Computed values

Calculations on Sr2CuO3 (#71) with PW91 yield a density of electronic states g(E) within roughly 0.2 eV on either side of the Fermi level of 0.117 states/eV per atom.